Simulation summary

## SrIrSi (P4/nmm, No. 129)
r²SCAN results
unit-cell parameter a: 4.093 Å
c-axis lattice parameter: 8.853 Å

## K2AuIBr4 (C2/m, No. 12)
HSE06 results
V/N: 37.3 Å³ per atom

## Sc2Mo2B3 (P-1, No. 2)
HSE06 results
N(E) within ~0.4 eV of E_F: 0.317 states/eV per atom

## Mn3IrRhSe8 (Cm, No. 8)
MACE-MPA-0 (machine-learned potential) results
remark: not the ground state
G_VRH: 14.67 GPa
aggregate Young's modulus Y (VRH): 39.26 GPa
highest Γ-point phonon frequency of the simulation cell: 233.9 1/cm
energy of mixing ΔE_mix (reference states: Mn3Rh2Se8 and Mn3Ir2Se8, both in space group C2/m): -0.359 meV per atom
VRH Poisson's ratio: 0.338
isotropic aggregate V_P: 3.103 km/s

## A15 Ti3Pd, Cu_Pd defect, 1 in every 8 substituted
r²SCAN results
substitution energy E_sub: 1.17 eV

## wolframite-type MgWO4, Rh_W defect, 1 in every 8 substituted
HSE06 results
unit-cell parameter a: 4.680 Å
unit cell dimension b: 5.670 Å
c-axis lattice parameter: 4.931 Å
mean distance between the dopant and its 6 nearest neighbours: 1.919 Å
ΔV/V (per-atom volumes): -0.227 %

## A15 Cr, substitutional vanadium atom (14-fold site), 1 in every 32 substituted
r²SCAN results
unit-cell parameter a: 4.515 Å
mean distance between the dopant and its 14 nearest neighbours: 2.635 Å
ΔV/V (per-atom volumes): 0.433 %

## LaPdSi (I41md), (100) surface, 8.5 Å film
vdW-DF2 results
work function φ: 3.08 eV

## K4PdP2S8 (P-1, No. 2), O_S defect (site 4 of 4), 1 in every 16 substituted
r²SCAN results
substitution energy E_sub: -1.71 eV

## Sc3Rh2PdGa3 (P31m, No. 157), neutral Sc_Rh defect, 27-site supercell, all Δμ = 0 relative to the elemental phases
rev-vdW-DF2 results
remark: doubtful: it includes the strain energy of another functional's geometry
E_form: 2.41 eV

## PtAgO2 (P2/m)
r²SCAN results
G_VRH: 36.12 GPa
aggregate Young's modulus Y (VRH): 99.84 GPa
VRH Poisson's ratio: 0.382
isotropic aggregate V_P: 4.308 km/s
isotropic aggregate V_S: 1.882 km/s
elastic Debye temperature θ_D: 264.8 K

## Hf4CuP (101) (P4/mcc, No. 124), d_slab = 4.0 Å
r2SCAN+SOC results
work function φ: 3.67 eV

## Mg6TiO8 (Fm-3m, No. 225), Ga_Mg defect, 1 in every 24 substituted
HSE06 results
calculated widest DOS gap near the Fermi level E_F: 4.367 eV
calculated electronic gap between occupied and empty levels: 0.133 eV
net μ_spin per cell: 1 μ_B
maximum spin magnetic moment on a single atom: 0.363 μ_B

## CoCuAl3 (11-20) (R3m, No. 160), d_slab = 4.1 Å
HSE06 results
calculated band gap: 0.00 eV

## MgGe2I6 (C2/m, No. 12), atomically thin sheet, 1 monolayer
HSE06 results
valence band maximum below the vacuum level: 6.24 eV

## SrSn2As2 (R-3m), Sb substituting for Sn, 1 in 14
GGA-PBEsol results
calculated electronic gap between occupied and empty levels: 0.000 eV

## NiPtAl2O8 (Pmmm, No. 47)
BEEF-vdW results
ΔH_f: -1.42 eV per atom

## delafossite YCuO2 (R-3m), Sc substituting for Cu, 1 in 7
r2SCAN+rVV10 results
substitution energy E_sub: -1.48 eV

## Nb4V2CN5 (P3m1, No. 156), P_N defect (site 4 of 5), 1 in every 20 substituted
r²SCAN results
unit-cell parameter a: 2.956 Å
c-axis lattice parameter: 16.32 Å
mean distance between the dopant and its 7 nearest neighbours: 2.344 Å
ΔV/V (per-atom volumes): 2.219 %

## CsCuS (Cmcm, No. 63), Se_S defect, 1 in every 12 substituted
HSE06 results
calculated widest DOS gap near the Fermi level E_F: 2.783 eV
calculated electronic gap between occupied and empty levels: 2.783 eV

## Zr5TiZn6 (Cmmm), neutral Zn vacancy (next to 1 Ti, 6 Zn and 7 Zr), 36-atom cell
r²SCAN results
N(E) within ~0.4 eV of E_F: 0.617 states/eV per atom

## Al6P2As3Sb (P3m1, No. 156), Se_As defect (site 3 of 3), 1 in every 12 substituted
HSE06 results
remark: doubtful
calculated widest DOS gap near the Fermi level E_F: 0.718 eV

## LaPtPdAl2 (P4/nmm), (100) surface, 6.5 Å film
r²SCAN results
N(E) within ~0.2 eV of E_F: 0.572 states/eV per atom

## Ag2Cu7Al3 (Imm2), (010) surface, 16.6 Å film
LDA results
calculated band gap: 0.00 eV